Computed values

[Fe(C6H4O2)2(H2O)]2− in water, square pyramidal, quintet, ligand bound by 4 phenolic O; ligand, in any protonation state: catecholate / ωB97M-V/SMD//B3LYP-D4 with 12 explicit outer waters / net intrinsic atomic orbital charge of the outer-sphere water molecules -0.56 e
[Mo(C2H4NO2)(OH)3(H2O)]⁰(aq), octahedral, triplet, ligand bound by 1 amine N and 1 carboxyl O; ligand, in any protonation state: glycinate / ωB97M-V/SMD//B3LYP-D4 with 12 explicit outer waters / net intrinsic atomic orbital charge of the outer-sphere water molecules 0.03 e
[Pt(C5H7O2)(OH)(H2O)]⁰(aq), square planar, singlet, ligand bound by 2 carbonyl O; ligand, in any protonation state: acetylacetonate / ωB97M-V/SMD//B3LYP-D4 with 12 explicit outer waters / net intrinsic atomic orbital charge of the outer-sphere water molecules -0.12 e
[Sn(C2H3N3)2(H2O)3]2+ cation in aqueous media, roughly square pyramidal, singlet, ligand bound by 2 ring N, protonated at ring N ×2; ligand, in any protonation state: 1,2,4-triazole / ωB97M-V/SMD//B3LYP-D4 with 12 explicit outer waters / net intrinsic atomic orbital charge of the outer-sphere water molecules 0.36 e
[Ru(C2H7NO)2(H2O)2]2+ cation in aqueous media, octahedral, singlet, ligand bound by 2 alcohol OH and 2 amine N, protonated at coordinated alcohol O ×2; ligand, in any protonation state: ethanolamine / ωB97M-V/SMD//B3LYP-D4 with 12 explicit outer waters / net intrinsic atomic orbital charge of the outer-sphere water molecules 0.37 e
[Ti(HPO4)2(OH)2(H2O)]2− in water, octahedral, singlet, ligand bound by 3 phosphoryl O, protonated at phosphoryl O ×2; ligand, in any protonation state: phosphate / ωB97M-V/SMD//B3LYP-D4 with 12 explicit outer waters / net intrinsic atomic orbital charge of the outer-sphere water molecules -0.30 e
[Ca(C10H12N2O8)(H2O)2]2− in water, dodecahedral, singlet, ligand bound by 2 amine N and 4 carboxyl O; ligand, in any protonation state: ethylenediaminetetraacetate / ωB97M-V/SMD//B3LYP-D4 with 12 explicit outer waters / net intrinsic atomic orbital charge of the outer-sphere water molecules -0.53 e
aqueous [Bi(C2O4)2(H2O)4]⁻ ion, dodecahedral, singlet, ligand bound by 4 carboxyl O; ligand, in any protonation state: oxalate / ωB97M-V/SMD//B3LYP-D4 with 12 explicit outer waters / net intrinsic atomic orbital charge of the outer-sphere water molecules -0.05 e
[Au(NH2OH)2]⁺ dissolved in water, linear, singlet, ligand bound by 2 amine N, protonated at O on N ×2; ligand, in any protonation state: hydroxylamine / ωB97M-V/SMD//B3LYP-D4 with 12 explicit outer waters / net intrinsic atomic orbital charge of the outer-sphere water molecules 0.27 e
[LaF4(OH)(H2O)2]2− in water, capped trigonal prismatic, singlet / ωB97M-V/SMD//B3LYP-D4 with 12 explicit outer waters / net intrinsic atomic orbital charge of the outer-sphere water molecules -0.64 e
[WO(C6H6O7)(OH)(H2O)]⁰(aq), octahedral, doublet, ligand bound by 1 alcohol OH and 2 carboxyl O, protonated at carboxyl O and coordinated alcohol O; ligand, in any protonation state: citrate / ωB97M-V/SMD//B3LYP-D4 with 12 explicit outer waters / net intrinsic atomic orbital charge of the outer-sphere water molecules 0.26 e
aqueous [TeO(H3SiO4)2(OH)3]⁻ ion, octahedral, singlet, ligand bound by 2 O, protonated at O ×6; ligand, in any protonation state: silicate / ωB97M-V/SMD//B3LYP-D4 with 12 explicit outer waters / net intrinsic atomic orbital charge of the outer-sphere water molecules 0.08 e
aqueous [Cu(C4H2O4)(H2O)3]⁻ ion, tetrahedral, singlet, ligand bound by 1 carboxyl O; ligand, in any protonation state: maleate / ωB97M-V/SMD//B3LYP-D4 with 12 explicit outer waters / net intrinsic atomic orbital charge of the outer-sphere water molecules -0.34 e
[Cd(C2H4NO2)2(H2O)2]⁰(aq), octahedral, singlet, ligand bound by 2 amine N and 2 carboxyl O; ligand, in any protonation state: glycinate / ωB97M-V/SMD//B3LYP-D4 with 12 explicit outer waters / net intrinsic atomic orbital charge of the outer-sphere water molecules -0.23 e
[B(C2H4NO2)(C2H5NO2)(OH)2]⁰(aq), tetrahedral, singlet, ligand bound by 1 amine N and 1 carboxyl O, protonated at amine N; ligand, in any protonation state: glycinate / ωB97M-V/SMD//B3LYP-D4 with 12 explicit outer waters / net intrinsic atomic orbital charge of the outer-sphere water molecules -0.07 e
aqueous [Co(H2PO4)3(H2O)3]⁻, octahedral, quartet, ligand bound by 3 phosphoryl O, protonated at phosphoryl O ×6; ligand, in any protonation state: phosphate / ωB97M-V/SMD//B3LYP-D4 with 12 explicit outer waters / net intrinsic atomic orbital charge of the outer-sphere water molecules 0.03 e